DFT results

In the lab, Nb2O5 (amorphous) shows a static permittivity of 41.4 (ac value). With r²SCAN, we obtain for niobium pentoxide (space group P1) an εs of 30.6.
Experiment gives TeO2 (P41212) a static permittivity of 23.4 (single crystal, 298 K). With r2SCAN+rVV10, we obtain for tellurium dioxide (space group Pnma) an εs of 76.6.
With r2SCAN+rVV10, we obtain for Li1 Te1 Tl1 (space group F-43m) an εs of 41.9.
In the lab, Ga2S3 (γ, F-43m) shows a static permittivity of 7.5 (298 K, infrared reflectivity). With r2SCAN+rVV10, we obtain for gallium(III) sulfide (space group Cmc2_1) an εs of 8.9.
Calculations on Cl12 Cs4 Ge3 Mg1 (space group R3m) with r2SCAN+rVV10 yield an εs of 27.2.
With r²SCAN, we obtain for Cd1 O6 Sr2 W1 (space group P2_1/c) an εs of 22.1.
With r2SCAN+rVV10, we obtain for Ba2 Ge1 S4 (space group Pnma) an εs of 15.4.
Calculations on O6 Rb1 Te1 V1 (space group C2) with r²SCAN yield an εs of 31.4.